Simulation summary

rhombohedral Zr₆AlO (R3̄, rhombohedral) was studied in r2SCAN, where its color coordinate L* equals 78, its redness (a*) equals 1, its colour coordinate b* equals 3 and its metric chroma C*_ab equals 3.
Within HSE06, triclinic C₁₇H₁₀AgF₅N₄O₂ (P1̄, triclinic) is found to have a theoretical band gap of 2.8 eV.
CoNiP6 (C2/m) was studied in r2SCAN, where its DOS at the Fermi level equals 0.46 per eV per atom.
orthorhombic Nd₂Co₂SiC (Immm, orthorhombic) was studied in r2SCAN, where its color coordinate L* equals 77, its redness (a*) equals -3, its colour coordinate b* equals 8 and its metric chroma C*_ab equals 9.